Calculated properties

[DFT (r2SCAN)] Al occupying a Si site at the coincidence-site-lattice Σ5 (210)[001] symmetric tilt boundary in fluorite NiSi₂, one solute per 1.30 nm² of GB, occupying the Si site that is most compressed (remark: not checked against measurements): segregation energy from a substitutional site in bulk NiSi2 (negative if bound) = 0.23 eV